Computed values

Crystal, Symmetry, System, Functional, Remark, "κL (300 K, defect mass perturbation only) [W/(m K)]"
4H-SiC, P6_3mc, "substitutional vanadium impurity at the silicon site, 4H structure, k site of the Si sublattice, defect charge +1, 1e20 defects per cm³, phonon-carrier scattering excluded, isotropic average", HSE06 (partly with r²SCAN force constants) + T-matrix and Boltzmann transport, "the same calculation in r2SCAN missed its lab check on dopants that give free carriers; from a small supercell, whose images affect the defect strongly", 332